Computed values

Task: estimate the PBEsol+SOC result for Pt5HgP (space group P4/mmm).
Answer: intraband plasma frequency Ω_p 3.8 eV, rms electron speed at E_F 0.43 ×10⁶ m/s, density of states at the Fermi level for both spins 0.46 per eV per atom, electron-phonon interaction constant λ_el-ph 0.28, transport e-ph coupling strength (λ_tr) 0.27 and phonon energy at which the cumulative transport electron-phonon coupling reaches half its total 10 meV